{"formula": "SrHfP2", "sg": "No. 160", "case": "neutral Sr monovacancy, 28-atom cell", "xc": "GGA-PBEsol", "average DOS within approximately ±0.4 eV of the Fermi level [states/eV per atom]": 0.250}
{"formula": "VNiPtSi3", "sg": "No. 24", "xc": "PET-OMat-S (machine-learned potential)", "Voigt–Reuss–Hill shear modulus [GPa]": 46.66, "E_Hill [GPa]": 127.3, "Γ-point frequency of the computational cell's topmost phonon branch [cm^-1]": 380.1, "enthalpy of mixing ΔH_mix from the P-4m2 end members VNi2Si3 and VPt2Si3 [meV atom⁻¹]": 8.279, "ν_VRH": 0.365, "longitudinal sound velocity vl (polycrystalline) [km/s]": 5.508}
{"formula": "WFePt2", "sg": "I4/mmm", "case": "(100) surface, 3.8 Å film", "xc": "r2SCAN meta-GGA", "remark": "doubtful: it includes the strain energy of another functional's geometry", "γ_surf [J m-2]": 2.40}
{"formula": "Sn4S3Se2Te3", "sg": "P3m1", "case": "neutral S-on-Sn antisite (site 2 of 4), 36-atom cell", "xc": "r2SCAN+D3(BJ)", "mean radial displacement of the defect's first coordination shell (positive outward) [Å]": 0.033, "greatest distance moved by any host atom [Å]": 0.255}
{"formula": "Mg2Cd3SSe4", "sg": "No. 44", "case": "neutral Se monovacancy (next to 3 Cd and 1 Mg), 30-atom cell", "xc": "vdW-DF2", "calculated largest eigenvalue gap in the neighborhood of the Fermi level [eV]": 1.681, "calculated energy gap between occupied and unoccupied states [eV]": 1.681}
{"formula": "Mg2CdZn3S6", "sg": "No. 8", "xc": "DD-RSH-CAM", "calculated largest eigenvalue gap in the neighborhood of the Fermi level [eV]": 4.086, "calculated energy gap between occupied and unoccupied states [eV]": 4.086}
{"formula": "BaPd2Sn2", "sg": "No. 129", "case": "(100)-oriented surface, 4.7 Å film", "xc": "r2SCAN+D3(BJ)-ATM", "electron work function [eV]": 3.56}
{"formula": "GeSiO4", "sg": "I-4", "xc": "HSE06 hybrid DFT", "calculated largest eigenvalue gap in the neighborhood of the Fermi level [eV]": 6.803, "calculated energy gap between occupied and unoccupied states [eV]": 6.803}